DFT results

Calculations on a surface Co atom (bonded to 9 Co, and to Cl of the adsorbate; 0.1 Å above the adsorbate-free surface's top heavy atom; one of 7 alike) beside reacted Si2Cl6 (split into Cl3Si2 (on Co) and 3 × Cl (on Co)) on clean Co(0001) (surface concentration Γ = 1.19 nm⁻²) with r2SCAN ΔSCF on r2SCAN+rVV10 geometries (remark: its lab check passed, but had no case like this; its calibration, in a metal, may not carry over; other products may be lower; about the mean of a spin-split line) yield a Co 2p3/2 core-level binding energy relative to EF (calibrated against one experimental peak) of 778.21 eV.